Simulation summary

Pmn21 Ag3AsS4(010) deposited on I-42d CuGaSe2(101) by r²SCAN+rVV10 => work of interfacial separation 0.393 J/m², shortest nearest-neighbour distance across the interface 2.14 angstrom, dipole potential step across the interface 0.0806 eV